Compound  Method  Remark  Eth (thermochemical, 0 K) [eV]
the gas-phase ion-pair formation e⁻ + RuO(OH) → Ru(OH)⁺ + O⁻ + e⁻  ωB97M-V//ωB97X-D3(BJ)  not checked against measurements; unsure, as CCSD(T) disagrees; a ground state's spin is unsure  11.29
gas-phase ion-pair formation e⁻ + MoCp2Me2 → MoCpMe2⁺ + Cp⁻ + e⁻  PBE0-D3(BJ)//ωB97X-D3(BJ)  not checked against measurements; a ground state's spin is unsure  7.94
electron-induced dipolar dissociation of gaseous RuOF₃ into O⁻ and RuF₃⁺  CCSD(T)//ωB97X-D3(BJ)  not checked against measurements; some of this molecule's thresholds have a large triples correction; a ground state's spin is unsure  13.34
gas-phase dissociative electron attachment e⁻ + HfBr(NMe2)2 → HfBr(NMe2) + NMe2⁻  r²SCAN-D4//ωB97X-D3(BJ)  not checked against measurements; the spin-orbit correction may lower a closed shell slightly too much  3.57
electron-induced dipolar dissociation of gaseous SnCl(NH₂) into Cl⁻ and Sn(NH₂)⁺  ωB97M-V//ωB97X-D3(BJ)  not checked against measurements  7.10
W–H bond scission on electron attachment to gas-phase WH giving W⁻ and neutral H  r²SCAN-D4//ωB97X-D3(BJ)  not checked against measurements  2.11
gas-phase ion-pair formation e⁻ + MoO2(NEtMe) → MoO(NEtMe)⁺ + O⁻ + e⁻  B2GP-PLYP-D3(BJ)//ωB97X-D3(BJ)  not checked against measurements  12.48
dissociative electron ionisation of an isolated ZrF₄ molecule into ZrF₃⁺, atomic fluorine and 2 outgoing electrons  CCSD(T)//ωB97X-D3(BJ)  not checked against measurements  14.69
dissociative electron attachment to gas-phase GaCl₃(AsH₃) yielding Cl⁻ and GaCl₂(AsH₃)  r²SCAN-D4//ωB97X-D3(BJ)  not checked against measurements  0.66
gas-phase dissociative ionization e⁻ + GeMe3(OSiMe3) → GeMe3 + OSiMe3⁺ (rearranged) + 2 e⁻  PBE0-D3(BJ)//ωB97X-D3(BJ)  not checked against measurements  10.64
ionizing collision of an electron with a free ZrOI molecule producing ZrO + I⁺ + 2e  B2GP-PLYP-D3(BJ)//ωB97X-D3(BJ)  not checked against measurements; includes a large, rough spin-orbit shift; a ground state's spin is unsure  13.78
the gas-phase dissociative electron attachment e⁻ + RhCp(PF3) → Rh(PF3) + Cp⁻  ωB97M-V//ωB97X-D3(BJ)  not checked against measurements; a ground state's spin is unsure  1.00
ionizing collision of an electron with a free TaOBr molecule producing TaO + Br⁺ + 2e  r²SCAN-D4//ωB97X-D3(BJ)  not checked against measurements; a ground state's spin is unsure  15.85
gas-phase dissociative electron attachment e⁻ + GeMe3(NCO) → GeMe3 + NCO⁻  PBE0-D3(BJ)//ωB97X-D3(BJ)  not checked against measurements  1.07
gas-phase dissociative electron attachment e⁻ + GaHMeCl → GaHCl + CH3⁻  PBE0-D3(BJ)//ωB97X-D3(BJ)  not checked against measurements  3.18
I⁻ formation from gas-phase BI by electron attachment with loss of atomic B  r²SCAN-D4//ωB97X-D3(BJ)  not checked against measurements  0.47